DFT results

## CdIn3SbTe4 in Pa-3
r²SCAN+rVV10 results
mean surface energy of the equilibrium morphology: 0.40 J/m2
fractional area of the dominant set of symmetry-equivalent faces on the Wulff polyhedron: 54 %
equilibrium morphology flatness: 1
elongation of the Wulff shape: 1
Wulff shape sphericity Ψ: 0.94
E_f of a 5 nm nanoparticle: -0.266 eV per atom

## orthorhombic GeSeS in No. 24
r²SCAN+rVV10 results
mean surface energy of the equilibrium morphology: 0.54 J/m2
fractional area of the dominant set of symmetry-equivalent faces on the Wulff polyhedron: 53 %
equilibrium morphology flatness: 1.09
elongation of the Wulff shape: 1.03
Wulff shape sphericity Ψ: 0.93
E_f of a 5 nm nanoparticle: -0.237 eV per atom

## Cs2TeSe3 in P213
r²SCAN+rVV10 results
mean surface energy of the equilibrium morphology: 0.23 J/m2
fractional area of the dominant set of symmetry-equivalent faces on the Wulff polyhedron: 58 %
equilibrium morphology flatness: 1
elongation of the Wulff shape: 1
Wulff shape sphericity Ψ: 0.92
E_f of a 5 nm nanoparticle: -0.800 eV per atom

## trigonal CsSi27Sb3 in No. 162
r²SCAN results
mean surface energy of the equilibrium morphology: 0.30 J/m2
fractional area of the dominant set of symmetry-equivalent faces on the Wulff polyhedron: 80 %
equilibrium morphology flatness: 7.25
elongation of the Wulff shape: 1
Wulff shape sphericity Ψ: 0.51
E_f of a 5 nm nanoparticle: 0.109 eV per atom

## Ba4HfO6 in R-3c
r²SCAN results
mean surface energy of the equilibrium morphology: 0.74 J/m2
fractional area of the dominant set of symmetry-equivalent faces on the Wulff polyhedron: 41 %
equilibrium morphology flatness: 1
elongation of the Wulff shape: 1.36
Wulff shape sphericity Ψ: 0.94
E_f of a 5 nm nanoparticle: -3.015 eV per atom

## hexagonal Fe2Th2I in No. 194, face: (0 0 1)
r²SCAN results
mean surface energy of the equilibrium morphology: 0.66 J/m2
fractional area of the dominant set of symmetry-equivalent faces on the Wulff polyhedron: 57 %
equilibrium morphology flatness: 2.86
elongation of the Wulff shape: 1
Wulff shape sphericity Ψ: 0.77
E_f of a 5 nm nanoparticle: -0.203 eV per atom

## orthorhombic Cu6CsO8 in No. 47
r²SCAN results
mean surface energy of the equilibrium morphology: 0.33 J/m2
fractional area of the dominant set of symmetry-equivalent faces on the Wulff polyhedron: 64 %
equilibrium morphology flatness: 4.9
elongation of the Wulff shape: 1.03
Wulff shape sphericity Ψ: 0.62
E_f of a 5 nm nanoparticle: -0.737 eV per atom

## trigonal Ir17Nb2Cs in No. 164, face: (0 0 1)
r²SCAN results
mean surface energy of the equilibrium morphology: 0.64 J/m2
fractional area of the dominant set of symmetry-equivalent faces on the Wulff polyhedron: 77 %
equilibrium morphology flatness: 6.19
elongation of the Wulff shape: 1
Wulff shape sphericity Ψ: 0.56
E_f of a 5 nm nanoparticle: 0.265 eV per atom

## Sr4Sb6O19 in I23, face: (3 2 1)
r²SCAN+rVV10 results
remark: with most of the surface rearranged
mean surface energy of the equilibrium morphology: 1.46 J/m2
equilibrium morphology flatness: 1
elongation of the Wulff shape: 1
Wulff shape sphericity Ψ: 0.96
E_f of a 5 nm nanoparticle: -2.047 eV per atom

## orthorhombic VNiLiO4 in No. 74
r²SCAN results
mean surface energy of the equilibrium morphology: 1.03 J/m2
fractional area of the dominant set of symmetry-equivalent faces on the Wulff polyhedron: 48 %
equilibrium morphology flatness: 1.03
elongation of the Wulff shape: 1.19
Wulff shape sphericity Ψ: 0.91
E_f of a 5 nm nanoparticle: -2.120 eV per atom

## tetragonal In3AuAs2Te2 in No. 115, face: (0 0 1)
r²SCAN+rVV10 results
mean surface energy of the equilibrium morphology: 0.28 J/m2
fractional area of the dominant set of symmetry-equivalent faces on the Wulff polyhedron: 62 %
equilibrium morphology flatness: 3.64
elongation of the Wulff shape: 1
Wulff shape sphericity Ψ: 0.69
E_f of a 5 nm nanoparticle: -0.200 eV per atom

## rhombohedral Sc15K7S18 in No. 148
r²SCAN+rVV10 results
mean surface energy of the equilibrium morphology: 0.27 J/m2
fractional area of the dominant set of symmetry-equivalent faces on the Wulff polyhedron: 66 %
equilibrium morphology flatness: 4.04
elongation of the Wulff shape: 1
Wulff shape sphericity Ψ: 0.64
E_f of a 5 nm nanoparticle: -1.776 eV per atom

## tetragonal Bi2Si4O11 in No. 84
r²SCAN results
remark: with most of the surface rearranged
mean surface energy of the equilibrium morphology: 0.48 J/m2
fractional area of the dominant set of symmetry-equivalent faces on the Wulff polyhedron: 84 %
equilibrium morphology flatness: 1
elongation of the Wulff shape: 2.91
Wulff shape sphericity Ψ: 0.75
E_f of a 5 nm nanoparticle: -2.398 eV per atom

## CuRuO4 in Cmmm
r²SCAN results
remark: with most of the surface rearranged
mean surface energy of the equilibrium morphology: 0.68 J/m2
fractional area of the dominant set of symmetry-equivalent faces on the Wulff polyhedron: 67 %
equilibrium morphology flatness: 1.27
elongation of the Wulff shape: 1.09
Wulff shape sphericity Ψ: 0.88
E_f of a 5 nm nanoparticle: -0.800 eV per atom

## cubic Cu3SbS3 in No. 198
r²SCAN+rVV10 results
remark: with most of the surface rearranged
mean surface energy of the equilibrium morphology: 0.38 J/m2
equilibrium morphology flatness: 1
elongation of the Wulff shape: 1
Wulff shape sphericity Ψ: 0.92
E_f of a 5 nm nanoparticle: -0.144 eV per atom

## A15 Fe
r²SCAN results
mean surface energy of the equilibrium morphology: 2.22 J/m2
equilibrium morphology flatness: 1
elongation of the Wulff shape: 1
Wulff shape sphericity Ψ: 0.98
E_f of a 5 nm nanoparticle: 0.286 eV per atom
experimental value: Fe (δ, Im-3m): mean surface energy = 2.22 J/m² (high temperature, near melting point)